DD-PBE0 on HSE06 geometries gives substitutional selenium complexed with chlorine in an interstitial position in diamond cubic Si (charge 0, spin 1/2, about Cs symmetry, nucleus: Si with 3 Si at 2.33 to 2.36 Å and 1 Se at 2.46 Å, with the most spin, mean of 2 alike) (remark: probably depends on the cell's size; sensitive to the k-mesh; the isotropic part lacks core polarization) an isotropic ²⁹Si hyperfine coupling a of -4.58 MHz and an axial ²⁹Si hyperfine coupling b (A∥ = a + 2b) of -5.75 MHz.
HSE06 gives interstitial Mo in 4H-SiC [P63mc] (4H polytype, charge +3, spin 3/2, about C3v symmetry, nucleus: Si with 4 C at 1.84 to 1.99 Å and 1 Mo at 2.55 Å, 2.55 Å from the atom with the most spin, mean of 3 alike) (remark: the ground state is unsure; the isotropic part lacks core polarization) an isotropic ²⁹Si hyperfine coupling a of 5.10 MHz and an axial ²⁹Si hyperfine coupling b (A∥ = a + 2b) of 0.06 MHz.
HSE06 predicts that Si on N's site next to Si on N's site in beta-Si3N4 [P63/m] (charge -1, spin 1/2, on the N site with 3 Si at a mean 1.73 Å and the N site with 3 Si at a mean 1.73 Å, about C1 symmetry, nucleus: Si with 4 N at 1.70 to 1.77 Å, 2.99 Å from the atom with the most spin) (remark: this charge is never the stable one; the isotropic part lacks core polarization) has an isotropic ²⁹Si hyperfine coupling a of -48.3 MHz and an axial ²⁹Si hyperfine coupling b (A∥ = a + 2b) of -2.76 MHz.